DFT results

ωB97X-D3(BJ) run on reactant complex of the gas-phase ligand exchange SiH3N(CH3)2 + Ga(CH3)3 → SiH2(CH3)(N(CH3)2) + GaH(CH3)2, singlet spin state finished: Si-H bond length (bond that breaks during the reaction) = 1.48 Å, Mayer bond order for the silicon–hydrogen bond that undergoes cleavage in the reaction = 0.96, Ga-C bond length (bond that breaks during the reaction) = 2.00 Å, Mayer bond order for the gallium–carbon bond that undergoes cleavage in the reaction = 1.01, d(Si–C) for the bond formed by the reaction = 3.35 Å, Si-C MBO (bond formed on reaction) = 0.03
B3LYP-D4/C-PCM run on first intermediate in the aqueous cleavage of the Si-H bond of SiF3-H by water (helped by NH3), 3 further explicit waters, etchant at 1 mol/L, associative path; at this point: adduct finished: Si(central)–H(leaving) bond length = 1.473 Å, d(Si–O) of the new bond = 1.675 Å, angle of the new bond relative to the bond to the leaving group = 125 deg
B3LYP-D4/C-PCM run on first transition state in the aqueous oxidation of the Si-H bond of SiH(GeH3)(OH)-H (a cluster model of SiGe) by peracetic acid, 3 further explicit waters, etchant at 1 mol/L, multistep oxidation; at this point: Si-O forms and 2 H transfers finished: Si(central)–H(leaving) bond length = 1.488 Å, magnitude of the imaginary vibrational frequency = 544 1/cm, forming Si–O bond distance = 1.996 Å, entering group–reaction centre–leaving group angle = 77 deg
ωB97X-D3(BJ) run on the transition state of the gas-phase oxidative addition Rh(C2H4)2(acac) + SiH2Cl2 → RhH(SiHCl2)(C2H4)2(acac), singlet path; acac: acetylacetonate finished: r(Si–H) for the bond being broken = 1.51 Å, Mayer bond order for the Si-H bond being cleaved = 0.72, forming Rh–Si bond length = 2.69 Å, BO_Mayer(Rh–Si) of the forming bond = 0.32, forming Rh–H bond length = 1.90 Å, BO_Mayer(Rh–H) of the forming bond = 0.24
ωB97X-D3(BJ) run on the transition state of the gas-phase protolysis SiH(N(CH3)2)(NH2)2 + NH3 → Si(N(CH3)2)(NH2)3 + H2, singlet path finished: r(Si–H) for the bond being broken = 1.92 Å, Mayer bond order for the Si-H bond being cleaved = 0.47, r(H–N) for the bond being broken = 1.20 Å, Mayer bond order for the H-N bond being cleaved = 0.50, forming Si–N bond length = 1.87 Å, BO_Mayer(Si–N) of the forming bond = 0.73
B3LYP-D4/C-PCM run on the intermediate in the aqueous oxidation of the Si-H bond of SiH3-H by ClO⁻, 3 further explicit waters, etchant at 1 mol/L, multistep oxidation; at this point: adduct finished: Si(central)–H(leaving) bond length = 1.494 Å, d(Si–O) of the new bond = 2.091 Å, angle of the new bond relative to the bond to the leaving group = 77 deg
B3LYP-D4/C-PCM run on first transition state in the aqueous oxidation of the Si-H bond of Si(OSiH3)3-H (a cluster model of silicon's native oxide) by H2SO5, 3 further explicit waters, etchant at 1 mol/L, its parts already together, multistep oxidation; at this point: Si-O forms and 2 H transfers (remark: a structure keeps a stray imaginary mode) finished: Si(central)–H(leaving) bond length = 1.456 Å, magnitude of the imaginary vibrational frequency = 340 1/cm, forming Si–O bond distance = 2.236 Å, entering group–reaction centre–leaving group angle = 80 deg
ωB97X-D3(BJ) run on the reactant complex of the gas-phase oxidative addition IrCl3 + SiH2Cl2 → IrH(SiHCl2)Cl3, triplet finished: Si-H bond length (bond that breaks during the reaction) = 1.46 Å, Mayer bond order for the silicon–hydrogen bond that undergoes cleavage in the reaction = 0.95, d(Ir–Si) for the bond formed by the reaction = 3.64 Å, Ir-Si MBO (bond formed on reaction) = 0.00, d(Ir–H) for the bond formed by the reaction = 3.94 Å, Ir-H MBO (bond formed on reaction) = 0.00